Within r2SCAN+rVV10, H2S adsorbed on hydroxylated bixbyite In2O3(111), with 3.4 bridging OH per nm² (coverage 0.56 per nm², reacted: split into SH (on In) and H (on O), 1 S-H bond opened) (remark: not checked against measurements; other products may be lower) is found to have a reactive adsorption energy from the gas (negative if exothermic) of -1.50 eV.